r2SCAN molecular dynamics predicts that one impact of a neutral 15 eV Ar atom on clean TiN(100) (incident along the normal, aimed at a point 0.1 Å from the middle of the widest gap between the top atoms, on a line that passes 1.40 Å from N at the top and 1.58 Å from N at the top, slab at 0 K) (remark: one trajectory, not a mean) has an Ar projectile depth at deepest penetration (from the topmost host atom, positive downward) of -0.84 Å, a smallest projectile–N internuclear distance during the collision of 2.06 Å, a smallest projectile–Ti internuclear distance during the collision of 1.94 Å, a largest kinetic energy acquired by a recoiling Ti atom of the target of 1.87 eV and a largest kinetic energy acquired by a recoiling N atom of the target of 1.19 eV.
r2SCAN molecular dynamics predicts that one impact of a neutral 15 eV Ar atom on (2×1)-O phase on Mo(110), with half a monolayer of O in threefold hollow sites (incident along the normal, aimed at a point 0.1 Å from the middle of the widest gap between the top atoms, on a line that passes 1.57 Å from Mo 0.1 Å below the top and 1.60 Å from Mo 0.1 Å below the top, slab at 0 K) (remark: one trajectory, not a mean) has an Ar projectile depth at deepest penetration (from the topmost host atom, positive downward) of -0.72 Å, a smallest projectile–Mo internuclear distance during the collision of 1.91 Å, a smallest projectile–O internuclear distance during the collision of 2.63 Å, a largest kinetic energy acquired by a recoiling Mo atom of the target of 2.50 eV and a largest kinetic energy acquired by a recoiling O atom of the target of 0.19 eV.
r2SCAN molecular dynamics predicts that one impact of a neutral 15 eV Ar atom on reconstructed clean β-Si3N4(0001) (incident along the normal, aimed at a point 0.1 Å from the middle of the widest gap between the top atoms, on a line that passes 0.24 Å from N 1.7 Å below the top and 1.54 Å from Si 1.9 Å below the top, slab at 0 K) (remark: one trajectory, not a mean) has an Ar projectile depth at deepest penetration (from the topmost host atom, positive downward) of 0.63 Å, a smallest projectile–N internuclear distance during the collision of 1.90 Å, a smallest projectile–Si internuclear distance during the collision of 2.07 Å, a largest kinetic energy acquired by a recoiling Si atom of the target of 0.72 eV and a largest kinetic energy acquired by a recoiling N atom of the target of 4.90 eV.
r2SCAN molecular dynamics predicts that one impact of a neutral 15 eV Ar atom on reconstructed F-terminated amorphous Al2O3 (incident along the normal, aimed at a point 0.1 Å from the highest Al atom, on a line that passes 0.84 Å from F 1.3 Å above the top and 0.10 Å from Al at the top, slab at 0 K) (remark: one trajectory, not a mean; a learned potential made the glass) has an Ar projectile depth at deepest penetration (from the topmost host atom, positive downward) of -1.37 Å, a smallest projectile–Al internuclear distance during the collision of 1.97 Å, a smallest projectile–F internuclear distance during the collision of 1.78 Å, a smallest projectile–O internuclear distance during the collision of 2.18 Å, a largest kinetic energy acquired by a recoiling Al atom of the target of 1.71 eV and a largest kinetic energy acquired by a recoiling O atom of the target of 1.05 eV.